Simulation summary

Q: What does PBE+D3(BJ) give for In₃Sb₃SeTe₈ [Cm, #8] ((001) plane strained biaxially by +1.6%, remaining dimensions unchanged)?
A: The total energy per atom referenced to zero strain is 4.438 meV per atom and the ⟨σ∥⟩ (tension positive) is 1.430 GPa.

Q: What does PBEsol0 give for WSTe [P6̄m2, #187] (under uniaxial strain of +3.6% in the [112̄0] direction, other dimensions fixed) (remark: doubtful: it includes the strain energy of another functional's geometry)?
A: The total energy per atom referenced to zero strain is 19.28 meV per atom.

Task: estimate the SevenNet-0 (machine-learned potential) result for GeSi₅ [I4̄m2, #119] (-2.25% (001) biaxial strain).
Answer: total energy per atom referenced to zero strain 9.597 meV per atom and ⟨σ∥⟩ (tension positive) -3.246 GPa

Q: What does GFN1-xTB (tight binding) give for ordered Sn₀.₁₂₅Si₀.₃₇₅Ge₀.₅ [Amm2, #38] ((010) plane strained biaxially by +2.4%, remaining dimensions unchanged)?
A: The total energy per atom referenced to zero strain is 13.29 meV per atom and the ⟨σ∥⟩ (tension positive) is 3.419 GPa.

Q: What does DFT (r2SCAN) give for TaW₂Mo₃C₆ (tantalum tungsten molybdenum carbide) [P3m1, #156] ((0001) plane strained biaxially by +1.5%, remaining dimensions unchanged) (remark: doubtful)?
A: The total energy per atom referenced to zero strain is 12.48 meV per atom.

Task: estimate the optB88-vdW result for PbSn₄Se₅ (lead tin selenide) [I4/mmm, #139] ((001) plane strained biaxially by +1.6%, remaining dimensions unchanged).
Answer: total energy per atom referenced to zero strain 5.789 meV per atom and ⟨σ∥⟩ (tension positive) 1.922 GPa

Task: estimate the PET-OMat-S (machine-learned potential) result for NaGdO₂ (sodium gadolinium oxide) [I4₁/amd, #141] (+1% (001) biaxial strain).
Answer: total energy per atom referenced to zero strain 1.730 meV per atom and ⟨σ∥⟩ (tension positive) 1.891 GPa

Task: estimate the r²SCAN+D4 result for gray selenium (Se) (-1.6% (101̄0) biaxial strain).
Answer: total energy per atom referenced to zero strain 2.005 meV per atom and ⟨σ∥⟩ (tension positive) -0.709 GPa

Task: estimate the GFN1-xTB (tight binding) result for luzonite-type Ga₀.₇₅Al₀.₂₅As ((001) plane strained biaxially by +2.4%, remaining dimensions unchanged).
Answer: total energy per atom referenced to zero strain 9.478 meV per atom and ⟨σ∥⟩ (tension positive) 2.642 GPa

Q: What does EAM (force field) give for TaMo [Cmmm] (+0.75% biaxial strain in the (100) plane)?
A: The total energy per atom referenced to zero strain is 1.911 meV per atom and the ⟨σ∥⟩ (tension positive) is 2.449 GPa.

Task: estimate the DFT (PBEsol) result for Al₂NP [P3m1, #156] (+1% (0001) biaxial strain).
Answer: total energy per atom referenced to zero strain 1.804 meV per atom and ⟨σ∥⟩ (tension positive) 1.956 GPa

Q: What does PET-MAD-S 1.6 (machine-learned potential) give for TiZrGe [Cmcm] (-1.2% biaxial strain in the (001) plane)?
A: The total energy per atom referenced to zero strain is 3.519 meV per atom and the ⟨σ∥⟩ (tension positive) is -2.628 GPa.

Task: estimate the DFT (PBEsol) result for MgCd2ZnO4 [Amm2] (-1.2% biaxial strain in the (001) plane).
Answer: total energy per atom referenced to zero strain 1.016 meV per atom and ⟨σ∥⟩ (tension positive) -0.849 GPa

Q: What does PET-OMAD-S (machine-learned potential) give for AuSbTe₂ [R3m, #160] (-3% (112̄0) biaxial strain)?
A: The total energy per atom referenced to zero strain is 13.74 meV per atom and the ⟨σ∥⟩ (tension positive) is -2.933 GPa.

Task: estimate the PBE+D3(BJ) result for ordered Hf₀.₇₅Zr₀.₂₅Se₂ [P2/m, #10] (-0.75% (100) biaxial strain).
Answer: total energy per atom referenced to zero strain 1.259 meV per atom and ⟨σ∥⟩ (tension positive) -1.062 GPa

Task: estimate the DFT (PBE) result for GeBiSbTe4 [P2] (+2.4% biaxial strain in the (001) plane).
Answer: total energy per atom referenced to zero strain 4.352 meV per atom and ⟨σ∥⟩ (tension positive) 0.866 GPa

Task: estimate the DFT (PBE) result for Pb2SSe [R-3m] (+1.5% uniaxial strain along [0001]).
Answer: total energy per atom referenced to zero strain 0.947 meV per atom and uniaxial stress (tension positive) 0.760 GPa

Q: What does DFT-LDA give for Ti2N2ClBr [Pmm2] (-0.75% biaxial strain in the (001) plane)?
A: The total energy per atom referenced to zero strain is 1.550 meV per atom and the ⟨σ∥⟩ (tension positive) is -2.040 GPa.

Q: What does Tersoff (force field) give for quartz (silica) [P3₂21, #154] (+3.6% (0001) biaxial strain)?
A: The total energy per atom referenced to zero strain is 11.56 meV per atom and the ⟨σ∥⟩ (tension positive) is 3.745 GPa.

Q: What does PBE+D3(BJ) give for ordered W₀.₅Mo₀.₅S₂ [P6̄m2, #187] (+0.75% (0001) biaxial strain)?
A: The total energy per atom referenced to zero strain is 1.759 meV per atom and the ⟨σ∥⟩ (tension positive) is 2.134 GPa.

Task: estimate the PET-OMat-S (machine-learned potential) result for Mg₂WB₆ (magnesium tungsten boride) [P6/mmm, #191] (+2% (0001) biaxial strain).
Answer: total energy per atom referenced to zero strain 12.79 meV per atom and ⟨σ∥⟩ (tension positive) 10.24 GPa

Q: What does PET-OMat-S (machine-learned potential) give for intermetallic Co₂CuAl₃ [C2/m, #12] (-3.6% (001) biaxial strain)?
A: The total energy per atom referenced to zero strain is 26.34 meV per atom and the ⟨σ∥⟩ (tension positive) is -9.596 GPa.

Task: estimate the DFT-LDA result for wurtzite beryllium telluride [P6₃mc, #186] (under uniaxial strain of -0.75% in the [112̄0] direction).
Answer: total energy per atom referenced to zero strain 0.518 meV per atom and uniaxial stress (tension positive) -0.870 GPa

Q: What does MACE-MPA-0 (machine-learned potential) give for Al3NPSb [P3m1] (+3% uniaxial strain along [11-20], other dimensions held)?
A: The total energy per atom referenced to zero strain is 5.315 meV per atom and the uniaxial stress (tension positive) is 2.920 GPa.

Task: estimate the SevenNet-l3i5 (machine-learned potential) result for CeAlGe (cerium aluminum germanide) [I4₁md, #109] (under uniaxial strain of +3% in the [100] direction, other dimensions fixed).
Answer: total energy per atom referenced to zero strain 6.803 meV per atom and uniaxial stress (tension positive) 3.227 GPa

Task: estimate the PET-OMat-S (machine-learned potential) result for LiSi₂N₃ [Cmc2₁, #36] (under +2.25% shear between [100] and [001]).
Answer: total energy per atom referenced to zero strain 1.656 meV per atom and shear stress 2.354 GPa

Task: estimate the MACE-MPA-0 (machine-learned potential) result for Mg4MnO5 [I4/mmm] (+2% biaxial strain in the (001) plane).
Answer: total energy per atom referenced to zero strain 5.870 meV per atom and ⟨σ∥⟩ (tension positive) 4.463 GPa

Task: estimate the DFT-LDA result for Sn₆SSe₂Te₃ [C2/m, #12] (+1% (001) biaxial strain).
Answer: total energy per atom referenced to zero strain 1.374 meV per atom and ⟨σ∥⟩ (tension positive) 0.797 GPa

Task: estimate the DFT (PBE) result for KZnLaH₆ (potassium zinc lanthanum hydride) [P3m1, #156] (under +3% shear between [0001] and [11̄00]).
Answer: total energy per atom referenced to zero strain 1.012 meV per atom and shear stress 0.915 GPa

Q: What does DFT (r2SCAN) give for ordered Hf₀.₇₅Zr₀.₂₅O₂ [P4̄2m, #111] (-1.5% (001) biaxial strain) (remark: doubtful)?
A: The total energy per atom referenced to zero strain is 9.627 meV per atom.

Task: estimate the CHGNet 0.3.0 (machine-learned potential) result for NbSi6C7 [R3m] (+2% biaxial strain in the (0001) plane, other dimensions held).
Answer: total energy per atom referenced to zero strain 11.46 meV per atom and ⟨σ∥⟩ (tension positive) 8.307 GPa

Task: estimate the PBE+D3(BJ) result for GeSiN2O [Cm] (-1% biaxial strain in the (001) plane).
Answer: total energy per atom referenced to zero strain 2.337 meV per atom and ⟨σ∥⟩ (tension positive) -2.645 GPa